Calculations on the (111) fluorite-type PtSn2 surface (slab thickness = 15.1 Å) with PBE yield a density of states N(E) averaged over approximately E_F ± 0.2 eV of 0.482 states/eV per atom.

With PBE+D3(BJ), we obtain for Ga substituting for Sn (Ga_Sn) (site 1 of 2) in Sn3GeSe8 (P-3m1) (1-in-9 replacement) a substitution energy of 0.22 eV.